Calculated properties

At the rev-vdW-DF2 with HSE06 band edges level, Pb on Zr's site in ZrO2 (Pca21) (with the pure elements as reservoirs) (remark: not checked against measurements) shows a defect formation energy at mid-gap of 8.36 eV and a favoured charge state with the Fermi energy at the middle of the band gap of 0.00 e.
According to ωB97M-V//ωB97X-D3(BJ), the gas-phase ion-pair formation e⁻ + Hf(MeCp) → Hf⁺ + MeCp⁻ + e⁻ (remark: not checked against measurements; spin-contaminated; an atom's spin-orbit lowering may be too small) has a thermochemical onset at 0 K of 9.00 eV.
According to r2SCAN+rVV10, a surface O atom (bonded to Zn and Ga, and to Zr of the adsorbate; 0.6 Å below the adsorbate-free surface's top heavy atom) beside reacted Zr(NMe2)4 (turned into C8H25N4Zr (with H from the slab, on Ga and O)) on amorphous InGaZnO4 bearing 6.9 OH groups per square nanometer (adsorbate coverage of 0.86 per nm²) (remark: one small patch, and a learned potential made the glass; the surface is metastable, as it has a lower form; other products may be lower) has a bonded O–Zn distance of 1.88 Å, a bonded O–Ga distance of 1.94 Å and an O–Zr(ads) bond length of 2.08 Å.
According to r2SCAN, a Zn atom (bonded to 4 O at 1.90 to 2.04 Å) (the higher in coupling of 2 such) in amorphous ternary oxide containing indium and zinc in a mole ratio of 1 to 3 (quenched sample no. 2, free of defects) (remark: such values missed their lab check; a learned potential made the glass) has a ⁶⁷Zn quadrupolar coupling constant C_Q of 18.4 MHz and an asymmetry ηQ of the quadrupole coupling tensor of 0.83.
According to transition-state theory on r2SCAN+rVV10, the reaction Ti-O + H2O → Ti-OH + H-O of one molecule with one Ti-O bond in SrTiO3 glass (at one 1.76 Å bond of the attacked TiO5 unit, selected for low transition-state energy, the leaving O bound to 1 Ti and 2 Sr at 96° and 141° from the bond) (remark: not checked against measurements; a learned potential made the glass; other bonds change too; includes the molecule's move from another atom, where it may react more easily; the attacked bond doesn't fully break; no tunnelling or back reaction) has a log10 prefactor (s⁻¹, incl. ZPE term, 25 °C) of 14.4, a log10 prefactor (s⁻¹, incl. ZPE term, 400 °C) of 13.6 and a log10 prefactor (s⁻¹, incl. ZPE term, 900 °C) of 13.4.
At the LAK on r2SCAN geometries level, an O atom (bonded to 2 In and 2 Zn; 3.66 Å from the defect) at interstitial H (charge -1; as H on metal; nearest metals Zn at 1.7 Å, In at 1.9 Å, In at 3.0 Å, In at 3.3 Å and Ga at 3.4 Å) in amorphous In-Ga-Zn oxide (In:Ga:Zn = 3:1:1) (remark: such values missed their lab check; a learned potential made the glass; usually not the lowest form at this charge) shows a ¹⁷O quadrupole coupling constant (C_Q) of -2.88 MHz.
According to DD-RSH-CAM, Ge_S in wurtzite CdS (No. 186) has a closest germanium–sulfur distance, charge state +4 of 2.43 Å, an off-center displacement of Ge (charge state +4) of 2.02 Å, a closest germanium–sulfur distance, charge state +2 of 2.48 Å, an off-center displacement of Ge (charge state +2) of 2.42 Å, a closest germanium–cadmium distance, charge state +1 of 2.81 Å and an off-center displacement of Ge (charge state +1) of 0.02 Å.
According to rev-vdW-DF2, HiPr-amd adsorbed on Ni/Si-terminated NiSi(111) (HiPr-amd: N,N'-diisopropylacetamidine) has a ΔE_ZPE,ads of 0.05 eV, a Bader charge on the adsorbate (net) of -1.37 e, a ΔΦ upon adsorption (1 adsorbate per 1.54 nm²) of -1.00 eV and a harmonic ν_max of the adsorbate of 3079 1/cm.
According to RPBE-D3//r2SCAN+rVV10, Al(NMe2)3 adsorbed on hydroxylated monoclinic HfO2(-111), with 2.3 terminal OH and 2.3 bridging OH per nm² (adsorbed without dissociation, 0.76/nm²) (remark: not checked against measurements; counts from the monomer, though the vapour can be largely dimers) has an adsorption energy, negative when adsorption is favourable of -3.03 eV.
According to r2SCAN, Br_O in corundum (Al2O3) (spin-polarized, total moment 1 μB at charge state +4 and 2 μB at charge state +3, not the lowest-energy structure but a metastable one at charge state +3) (remark: it has rearranged away from the named sites; one charge is never the lowest (negative U); the spin is unsure; a lower electronic state was found; an unsure charge correction; such energies were too low in their lab check) has a vertical emission energy for radiative capture of an electron by the defect in charge state +4 of 4.51 eV and a vertical excitation energy from the VBM to the defect level, initial charge state +4 of 2.64 eV.
According to HSE06 on r2SCAN geometries, an O atom (neighbours Ga at 1.91 Å (which has 4 O), Ga at 1.97 Å (4 O), Ga at 2.10 Å (4 O); 1.66 Å from the defect) at an O vacancy (charge +1; the missing O was bonded to 3 Ga; nearest metals Ga at 1.8 Å, Ga at 1.8 Å, Ga at 2.0 Å, Ga at 3.3 Å and Ga at 3.5 Å) in amorphous ternary oxide containing indium and gallium in a mole ratio of 1 to 5 (remark: not checked against measurements; a learned potential made the glass; this form is never the stable one in HSE06) has an isotropic hyperfine interaction constant of the ¹⁷O nucleus of -98.0 MHz, a smallest-magnitude principal value of the ¹⁷O hyperfine tensor of -88.0 MHz, an intermediate-magnitude principal value of the ¹⁷O hyperfine tensor of -88.0 MHz and a largest-magnitude principal value of the ¹⁷O hyperfine tensor of -119 MHz.
At the HSE06 level, Sn_O point defect in suspended monolayer SnO (remark: the same atoms are lower as another defect; depends on the cell's size; not checked against measurements) shows a formation energy when neutral (from α-Sn and O2 gas) of 5.45 eV, an E^f(q = 0) at the Sn-rich limit of 3.10 eV and an E^f(q = 0) at the O-rich limit of 7.80 eV.
According to G₀W₀@r2SCAN + r2SCAN relaxation energies, Ti on Al's site in GaAl7N8 (Cm) (an ordered alloy, on the 4b site with 4 N neighbours at a mean 1.89 Å) (remark: less sure for a partly filled d or f shell; the host's gap may be too narrow; not converged with the cell's size; not checked against measurements) has a (0/+) thermodynamic transition level above the valence band edge of 4.00 eV.
According to HSE06+rVV10 on r2SCAN+rVV10 geometries, single Ni atom on free-standing pristine h-BN monolayer (remark: the same calculation in r2SCAN+rVV10 missed its lab check) has an E_ads at the most favorable site, referenced to the isolated atom, positive for binding of 0.23 eV and an energy at the penetration transition state, referenced to the free atom of 5.65 eV.
At the LAK on r2SCAN geometries level, a Zn atom (bonded to 4 O; 3.46 Å from the defect) at an O vacancy (charge 0; the missing O was bonded to 1 In, 1 Ga and 2 Zn; nearest metals Ga at 1.7 Å, Zn at 1.7 Å, In at 1.8 Å, Zn at 2.3 Å and In at 3.4 Å) in amorphous multicomponent oxide with In, Ga and Zn cations in a mole ratio of 1:1:2 (remark: such values missed their lab check; a learned potential made the glass) shows a ⁶⁷Zn quadrupolar coupling constant C_Q of 30.3 MHz.
According to ωB97X-D3(BJ), the gas-phase reaction MoH2Cp2 + B(OH)(OSiH3)2 → MoH(OB(OSiH3)2)Cp2 + H2 (second reactant: a molecular model of boron's hydroxyl; surface modeled: silica) has a distance between the newly bonded Mo and O atoms in the first product of 2.08 Å, a Mo–O Mayer bond order in the first product (new bond) of 0.52, a q_Hirshfeld(Mo) in product 1 of 0.51 e, a length of the new H-H bond in the second product of 0.76 Å and a Mayer BO (new H-H bond, product 2) of 1.00.
At the r2SCAN+rVV10//rev-vdW-DF2 level, cyclo[CH2CH2CH2CH2CH](ads) on HfN(100), Hf/N-terminated (remark: the same calculation in rev-vdW-DF2 missed its lab check; the program warned about an electronic state) shows a formation energy relative to CH4(g) and H2(g) of 3.36 eV.
At the transition-state theory on optB88-vdW//r2SCAN+rVV10 level, tricarbonyl(trimethylenemethane)ruthenium adsorbed on a full inhibitor layer of HCOOH (bound by HCOOH → CHO2* + ½ H2; 7.6 per nm²), less one molecule per cell, on bare Ru(0001) (1.57 nm² cell, gas at 10 Pa) (remark: not checked against measurements; the inhibitors move aside, over an unknown barrier; with estimated vibrations) shows a log10 of the equilibrium site occupancy (fraction of sites) by the intact molecule at 250 °C, neglecting reactions of -6.3.
At the r2SCAN+rVV10 with PBEsol's Born charges and ε∞ level, perovskite-structured NdGaO3 (fully relaxed Pnma, axes apc ≤ bpc ≤ cpc, single-domain response at 0 K and constant strain) shows an a-axis static dielectric constant of 19.4, a zero-frequency dielectric constant for E ∥ b of 20.7 and a static dielectric constant along c of 20.7.
According to RPBE on r2SCAN geometries, [100](001) slip in RhSi (No. 198) (slip between atomic layers separated by 1.43 Å) (remark: not checked against measurements) has a γus (normal relaxation only) of 1533 mJ/m².
According to r2SCAN-D4//ωB97X-D3(BJ), gaseous MoOBr⁻ (triplet, anion of: bromooxomolybdenum) (remark: a ground state's spin is unsure) has a relative electronic energy of the quintet state (triplet = 0) of -0.18 eV.
At the r2SCAN level, the recoil ejection of GeH2 from the surface of HF-modified H:Si0.5Ge0.5(100)-(2×1) (2.4 added HF/nm², originally one H per dimer atom) (kick along the outward normal to the group GeH2 as a whole, which has 1 Ge-Si and 1 Ge-Ge bonds to the surface and whose Ge lies 2.98 Å below the highest atom, 1.22 nm² cell at 0 K) shows a r(Ge–Si) of the bond to the substrate prior to the kick of 2.39 Å, a length of its Ge-Ge bond to the surface (before the kick) of 2.43 Å, a mean Ge-H bond length within the group (before the kick) of 1.54 Å and a net Bader charge on the group before the kick of -0.11 e.
At the ωB97M-V//ωB97X-D3(BJ) level, the gas-phase dissociation InCl2(AsH3)⁻ → InCl(AsH3)⁻ + Cl (remark: not checked against measurements) shows a ΔE_diss(0 K) of 4.79 eV.
At the HSE06 on r2SCAN geometries level, an H atom (neighbours In at 1.88 Å (which has 5 O), Ga at 1.97 Å (4 O), Ga at 2.06 Å (4 O); nearest O at 2.43 and 2.44 Å) at interstitial H (charge -1; as H on metal; nearest metals In at 1.9 Å, Ga at 2.0 Å, Ga at 2.1 Å, Ga at 2.8 Å and Zn at 3.4 Å) in amorphous multicomponent oxide with In, Ga and Zn cations in a mole ratio of 4:2:3 (remark: such values missed their lab check, which had only other elements; a learned potential made the glass; usually not the lowest form at this charge) shows a ²H quadrupole coupling constant C_Q of -0.038 MHz and an asymmetry ηQ of the quadrupole coupling tensor of 0.45.
According to B2GP-PLYP-D3(BJ)//ωB97X-D3(BJ), gaseous Re(O)Me (name: methyloxorhenium) has a vertical ionization potential of 8.55 eV.
At the r2SCAN on r2SCAN+rVV10 geometries level, a surface Ru atom (bonded to 6 Al and 4 Ru, and to Cl of the adsorbate; level with the adsorbate-free surface's top heavy atom; one of 3 alike) beside reacted SnCl4 (split into Cl2Sn (on Ru) and 2 × Cl (on Al and Ru)) on bare (110) face of RuAl (adsorbate coverage of 1.00 per nm²) (remark: other products may be lower) shows a Ru Bader charge (ground state) of -1.55 e, a final-state Bader charge of Ru, including the core-hole charge of -1.42 e and a highest minus lowest initial-state Ru 3d5/2 core-level shift (CLS) among like atoms of 0.11 eV.
According to scalar-relativistic ωB97M-V, an isolated system of one neutral neon atom and one neutral iron atom (b = 0 trajectory on the lowest electronic state found, as a function of relative translational energy) (remark: not checked against measurements) has an apsis of the collision at 1000 eV of 0.4042 Å and an apsis of the collision at 3000 eV of 0.2576 Å.
At the DD-PBE0 on HSE06 geometries level, the Vac_Ga–Vac_P center in cubic GaP (charge +1, spin 1/2, about Cs symmetry, nucleus: Ga with 4 P at 2.35 to 2.38 Å, 2.35 Å from the atom with the most spin) (remark: the isotropic part lacks core polarization) shows a Fermi contact term for ⁶⁹Ga of -43.4 MHz and an axial hyperfine coupling constant b of ⁶⁹Ga (with A∥ = a + 2b) of -1.56 MHz.
At the PW6B95-D3(BJ)//ωB97X-D3(BJ) level, the gas-phase reaction SnCl2 + HCOOH → Sn(HCOO)Cl + HCl (remark: the same calculation in ωB97M-V missed its lab check on activation energies) shows a ΔH‡ (298 K, singlet path, vs. separated reactants) of 3.6 kJ mol⁻¹.
At the ωB97M-V//ωB97X-D3(BJ) level, gaseous ScF (name: scandium monofluoride) (remark: not checked against measurements; spin-contaminated; not a one-electron transition, so may not be a spectrum's first strong band) shows a vertical ionization potential of 6.46 eV.
According to r2SCAN + Kubo-Greenwood on PBEsol geometries, hydrogen atoms inserted at random interstitial positions in MoSi2 (No. 139) (concentration of 5.8 per 100 host sites, no thermal vibrations, isotropic average) (remark: not checked against measurements; over 15% unsure, as the sampled cells differ; the extrapolation to zero broadening is over 20% unsure; may be somewhat high, as the method gives the perfect crystal a resistivity too; the host has few or slow carriers, so it may be off severalfold) has an electrical resistivity in the T → 0 limit of 14.0 μΩ·cm and a ratio of residual resistivity ρ0 to defect content of 2.4 μΩ cm per % of sites.
At the RPBE//rev-vdW-DF2 level, the CoH(PF2)(PF3)2* fragmentation step giving CoH(PF3)2* + PF2* on a CoAl(110) slab with an Al/Co mixed termination (remark: the program warned about an electronic state) shows an ETS − EIS, with the adsorbed reactant as initial state of 0.54 eV.